First-principles data

With scalar-relativistic PBE0, we obtain for an isolated pair of neutral O and Ru atoms (lowest electronic state found, relative to the separate atoms) (remark: not checked against measurements) an interaction potential at an internuclear distance of 0.15 Å of 11499.1 eV, an interaction potential at an internuclear distance of 0.2 Å of 6730.4 eV, an interaction potential at an internuclear distance of 0.25 Å of 4203.9 eV, an interaction potential at an internuclear distance of 0.3 Å of 2738.3 eV, an interaction potential at an internuclear distance of 0.35 Å of 1859.2 eV and an interaction potential at an internuclear distance of 0.4 Å of 1312.3 eV.
Calculations on Cu [#225] (under a constant hydrostatic tension of 2 GPa, in tension along [100], other stresses relaxed, stress and strain counted from the hydrostatic state) with r2SCAN meta-GGA (remark: not checked against measurements; approximate; only a few wavevectors were tested) yield a Cauchy stress at the first lattice instability (elastic type) of 10.0 GPa and a tensile ε<sub>eng</sub> at instability onset of 10.0 %.